Within LAK, LiAgGa2S4 [I-42m, No. 121] (remark: doubtful) is found to have a harmonic mean of the directional hole effective masses of 1.121 m_0.
Cd4SSe2Te [I-42m, No. 121] was studied in PBEsol, where its harmonic mean of the directional hole effective masses equals 0.168 m_0, its Voigt–Reuss–Hill shear modulus equals 15.53 GPa, its VRH Young's modulus equals 42.31 GPa, its elastic constant C11 equals 63.16 GPa and its elastic constant C12 equals 45.01 GPa.
Hf2SnGeO8 [I-4m2] was studied in TASK, where its harmonic mean of the directional hole effective masses equals 1.569 m_0.
Cd2SbAsS4Br2 [Cm, No. 8] was studied in r2SCAN+rVV10+SOC, where its harmonic mean of the directional hole effective masses equals 1.072 m_0.
Within EV93, GeAlSbSe [P3m1, No. 156] (remark: doubtful) is found to have a harmonic mean of the directional hole effective masses of 0.227 m_0.
Cd4STe3 [Pmm2] was studied in PBEsol, where its harmonic mean of the directional hole effective masses equals 0.141 m_0, its Voigt–Reuss–Hill shear modulus equals 14.74 GPa, its VRH Young's modulus equals 39.85 GPa, its Poisson's ratio (Voigt–Reuss–Hill average) equals 0.352 and its longitudinal sound speed in the polycrystalline material equals 3.369 km s⁻¹.
Ba2MgSeO6 [Fm-3m] was studied in PBEsol (remark: doubtful), where its harmonic mean of the directional hole effective masses equals 1.322 m_0.
KSnFI2 [P21/m, No. 11] was studied in MS-PBEl, where its harmonic mean of the directional hole effective masses equals 1.120 m_0.